First-principles data

compound, space group, system, theory, calculated bandgap energy [eV]
ordered Ga0.2Sc0.8N, R-3m, -, DFT (PBEsol), 0.26
urea phase IV (CH4N2O), -, pressure: 2 GPa, HSE06+D3(BJ), 7.23
Ti2Co3Al, R-3m, -, BEEF-vdW, 0.00
germane, P212121, -, GW (G0W0 from HSE06), 9.45